[DFT (r2SCAN)] ZrSi2 (zirconium disilicide) (P6222): permittivity at 633 nm (ε1) = 7.3, permittivity at 633 nm (ε2) = 23
[DFT (r2SCAN)] ScTaC2 (scandium tantalum carbide) (R-3m): permittivity at 633 nm (ε1) = 3.3, permittivity at 633 nm (ε2) = 15